Computed values

amorphous InGaZnO4 generated with a cooling rate of 3 K/ps, O atom (bonded to 1 In and 1 Ga at 1.78 to 2.04 Å), quenched structure 8, no defects; LAK on r²SCAN geometries (remark: such values missed their lab check; a learned potential made the glass); oxygen-17 quadrupolar coupling C_Q -3.95 MHz